DFT results

Compound, Symmetry, Case, Functional, Remark, Surface energy [J/m2]
HgZnSeTe, Pmn21, "(010) surface, 8.7 Å film", DFT-LDA, -, 0.3
trigonal Al2In2N3P, "P3m1, no. 156", "(11-20) face, 8.5 Å film", r²SCAN+SOC, doubtful: it includes the strain energy of another functional's geometry, 0.4
rhombohedral VB3, "R-3m, no. 166", "(11-20) face, 7.3 Å film", HSEsol, doubtful: it includes the strain energy of another functional's geometry, 3.7
tetragonal MgLiBN2, "I-4m2, no. 119", "(100) face, 3.8 Å film", DFT-LDA, doubtful: it includes the strain energy of another functional's geometry, 0.8